Within DFT (PBE), SnSi7C8 (space group P3m1, #156) (ε_[11-20] = -1.5%, uniaxial) is found to have an average volume per atom of 11.1 Å³ per atom.